r2SCAN predicts that Ni7Zn (Fm-3m) (remark: doubtful) has an average volume per atom of 11 Å³ per atom.

PBEsol gives Hg2Cd5S7 (I-4m2, no. 119) an average volume per atom of 25 Å³ per atom.

rVV10 predicts that BiAsTe3 (R3m, no. 160) has an average volume per atom of 33 Å³ per atom.

SevenNet-0 (machine-learned potential) gives WCo2Ni (P4/mmm, no. 123) (+1.2% uniaxial strain along [001]) an average volume per atom of 12 Å³ per atom.